| Crystal | Symmetry | Theory | Smallest vertical gap relative to the band gap E<sub>g</sub>, both from DD-r2SCANH [eV] |
|---|---|---|---|
| LaLiS<sub>2</sub> | P3m1 | DD-r²SCANH with spin-orbit coupling | 0.26 |
| MoSi<sub>2</sub>P<sub>4</sub> | P6<sub>3</sub>/mmc | DD-r²SCANH with spin-orbit coupling | 0.00 |
| YMgScSe4 | Imma | DD-r²SCANH with spin-orbit coupling | 0.00 |
| AlLiK<sub>2</sub>P<sub>2</sub> | Ibam | DD-r²SCANH | 0.37 |
| CsWOF5 | Imm2 | DD-r²SCANH with spin-orbit coupling | 0.00 |
| AgPaB<sub>2</sub>O<sub>6</sub> | R-3 | DD-r²SCANH with spin-orbit coupling | 0.06 |
| GaH<sub>2</sub>Br<sub>5</sub> | P1 | DD-r²SCANH with spin-orbit coupling | 0.00 |
| Th<sub>5</sub>Pb<sub>2</sub>O<sub>12</sub> | C2/m | DD-r²SCANH with spin-orbit coupling | 0.00 |